Computed values

* pristine NiSi(010) in the Pnma setting with b as the smallest lattice parameter, In atom (bonded to Cl, and to Si of the surface) of intact adsorbed InCl3, coverage 0.89 per nm²: r²SCAN+rVV10 (remark: the thin slab distorts; the surface is metastable, as it has a lower form; partly dissociated, with a bond stretched by over 18%; at best metastable, as a reacted form is lower) bond length d(In-Cl) 2.48 Å, adsorbate–substrate bond distance d(In–Si) 2.65 Å, height above the topmost non-hydrogen atom of the adsorbate-free surface 2.0 Å